Q: What does DFT-r2SCAN give for the Ti-decorated Σ9 [1-10] (221) symmetrical tilt GB in CsCl-type RuAl (Ti on Al sites) (with 1.25 solute atoms per square nanometre) (remark: not checked against measurements; the solute's site lies off the boundary plane)?
A: The minimum E_seg with respect to an equivalent bulk RuAl site (negative if bound) is 0.05 eV.